When SrRhRuO6 (space group P312) is calculated with DFT-r2SCAN, the ab-plane effective electron mass is 0.85 m_e.

When ScHfRuRh (space group P4mm) is calculated with DFT-r2SCAN, the width of the hyperbolic frequency range is 0.00 eV and the absorptive part ε2 of the interband dielectric function averaged from 800 to 2500 nm is 40.